Simulation summary

monoclinic hafnia (P2₁/c), Sr–vacancy complex (Sr_Hf–Va_O) by PBE0 => E_bind (energy cost of separating the pair) for (Sr_Hf-Va_O)⁰ formed from Sr_Hf²⁻ + Va_O²⁺ 1.99 eV, E_bind (energy cost of separating the pair) for (Sr_Hf-Va_O)⁻ formed from Sr_Hf²⁻ + Va_O⁺ 1.27 eV, E_bind (energy cost of separating the pair) for (Sr_Hf-Va_O)²⁻ formed from Sr_Hf²⁻ + Va_O⁰ 0.35 eV